Crystal, Symmetry, System, Method, Remark, Result
Mo3VSe7Te, No. 8, -, rVV10, -, D(E) averaged from about 0.4 eV below to about 0.4 eV above EF 0.473 states/eV per atom
Sc3AuGa2, No. 123, "(110) facet, 7.2 Å thick film", DFT-HSE06, doubtful, D(E) averaged from about 0.2 eV below to about 0.2 eV above EF 0.467 states/eV per atom
HgSbAs, No. 156, "(11-20) facet, 15.8 Å thick film", DFT-r2SCAN, -, D(E) averaged from about 0.2 eV below to about 0.2 eV above EF 0.109 states/eV per atom
ordered ZnS0.25Se0.75, No. 8, "(010) facet, 7.9 Å thick film", DFT-PBEsol, -, ionisation energy 5.78 eV
Mg2Pd2Ga3, C2/m, "(001) surface, 6.2 Å film", DFT-PBEsol, -, D(E) averaged from about 0.2 eV below to about 0.2 eV above EF 0.864 states/eV per atom
La8As3PSe4, No. 166, "point defect Hf_La (next to 2 As, 1 P and 3 Se), 1-in-16 replacement", HISS, -, D(E) averaged from about 0.4 eV below to about 0.4 eV above EF 0.341 states/eV per atom
Ca2Ag4Zn3Al, C222, "Cd substituting for Zn (8-fold site), 1 in 9", DFT-r2SCAN, doubtful, D(E) averaged from about 0.4 eV below to about 0.4 eV above EF 0.397 states/eV per atom
N2S3Cl2, No. 4, "2D form, thickness of 2 layers", rVV10, -, cleavage energy Ecl 0.35 J/m2
Lu6In2S7O5, No. 1, -, MACE-MPA-0 (machine-learned potential), -, volume 19.9 Å³ per atom
Ni2Si, No. 129, "(100) facet, 11.9 Å thick film", DFT-PBEsol, -, D(E) averaged from about 0.2 eV below to about 0.2 eV above EF 0.385 states/eV per atom
Mn2CuAs2O8, No. 2, "(001) facet, 12.3 Å thick film", DFT-r2SCAN, -, total magnetic moment per atom 0.85 Bohr magnetons per atom
HfPdSb, No. 62, -, BLYP, -, D(E) averaged from about 0.4 eV below to about 0.4 eV above EF 0.431 states/eV per atom
LaAu5, P6/mmm, -, SOGGA, -, D(E) averaged from about 0.4 eV below to about 0.4 eV above EF 0.546 states/eV per atom
Pb2CdS3, No. 71, "(001) facet, 18.2 Å thick film", HSEsol, -, calculated smallest direct gap 1.421 eV
YZr2Ga, No. 63, -, HISS, -, calculated VBM–CBM gap 0.00 eV
Pt2CuZn, I4/mmm, "neutral Zn-on-Pt antisite, 32-atom cell", HISS, -, D(E) averaged from about 0.4 eV below to about 0.4 eV above EF 0.226 states/eV per atom
ZnGePAs, Cc, -, DFT-r2SCAN, -, volume 21.1 Å³ per atom
tetragonal zircon BiVO4, -, "point defect Nb_V, 1-in-6 replacement", DFT-r2SCAN, doubtful, ΔE_sub -0.27 eV
GeS2, No. 43, "(100) facet, 9.2 Å thick film", DFT-HSE06, -, surface energy γ 0.41 J/m2
Li2TlCl3, No. 71, -, DFT-HSE06, -, volume 22.9 Å³ per atom
Pd7CuAs2, No. 139, "point defect Pb_As, 1-in-6 replacement", r²SCAN+SOC, -, D(E) averaged from about 0.4 eV below to about 0.4 eV above EF 0.458 states/eV per atom
NbCu2, No. 194, "(10-10) facet, 12.5 Å thick film", DFT-HSE06, doubtful: it includes the strain energy of another functional's geometry, surface energy γ 1.80 J/m2
Ca2Au3Ga4Al, No. 21, "point defect Sn_Ga (site 2 of 3), 1-in-12 replacement", r²SCAN+SOC, doubtful: it includes the strain energy of another functional's geometry, ΔE_sub 0.32 eV
SrPdCuGe2, No. 119, "point defect In_Ge, 1-in-10 replacement", r²SCAN+SOC, -, D(E) averaged from about 0.4 eV below to about 0.4 eV above EF 0.418 states/eV per atom